Simulation summary

formula	space group	case	method	remark	initial-state Si 2p binding-energy shift from the perfect crystal (one atom 3.6 Å from the defect's centre, the higher in value of 2 sorts there) [eV]
4H-SiC	P63mc	S on C's site next to Si on C's site, 4H polytype, charge 0, on the C site with 4 Si at 1.88 to 1.90 Å and the C site with 4 Si at 1.89 Å	r²SCAN	such values missed their lab check; the frozen core may make Si's shifts 10 to 20% too large	-0.35